DFT results

DFT-HSE06 gives a pair made of a La dopant on a Zr site and a N dopant on an O site in monoclinic ZrO₂ (P2₁/c, No. 14) (charge +3, spin 1/2, on the O site with 3 Zr at a mean 2.09 Å, about C1 symmetry, nucleus: Zr with 7 O at 2.04 to 2.31 Å, 3.08 Å from the atom with the most spin) (remark: the isotropic part is numerically unsure by about 3 MHz; the isotropic part lacks core polarization) an isotropic ⁹¹Zr hyperfine coupling a of -15.4 MHz.
PBEsol on HSE06 geometries gives a pair made of a Sr dopant on a Hf site and an O vacancy in ordered Hf₀.₅Zr₀.₅O₂ (Pc, No. 7) (polar orthorhombic phase, Hf and Zr in alternate (001) planes, charge -1, spin 1/2, on the O site with 2 Hf and 1 Zr at a mean 2.11 Å, about C1 symmetry, nucleus: Zr with 6 O at 2.03 to 2.24 Å, with the most spin) (remark: the isotropic part is numerically unsure by about 3 MHz; the isotropic part lacks core polarization) an isotropic ⁹¹Zr hyperfine coupling a of -102 MHz.